Simulation summary

β-elemental tin (I4₁/amd); AM05 (remark: doubtful: it includes the strain energy of another functional's geometry); energy relative to the diamond structure: 0.990 meV/atom